DFT results

trigonal Cr2MoO6 (space group P321, no. 150); r2SCAN+U; largest atomic magnetic moment: 2.45 μ_B; μ_0M_s: 0.76 T; FM stabilisation energy against the most favourable competing order: 12 meV per magnetic atom
hexagonal ZrNi3Ga2 (space group P6_3/mmc, no. 194); r2SCAN (remark: the magnetic order is undecided); largest atomic magnetic moment: 0.24 μ_B; μ_0M_s: 0.00 T; absolute value of the spin polarization at EF: 0.00 %; FM stabilisation energy against the most favourable competing order: -2 meV per magnetic atom
triclinic LiCa7Mg16F48 (space group P1, no. 1); r2SCAN (remark: the magnetic order is undecided); largest atomic magnetic moment: 0.48 μ_B; μ_0M_s: 0.01 T; FM stabilisation energy against the most favourable competing order: 0.0 meV per magnetic atom
tetragonal ScTi2O (space group P4/nmm, no. 129); r2SCAN; largest atomic magnetic moment: 0.82 μ_B; μ_0M_s: 0.00 T; absolute value of the spin polarization at EF: 0.00 %; FM stabilisation energy against the most favourable competing order: -30 meV per magnetic atom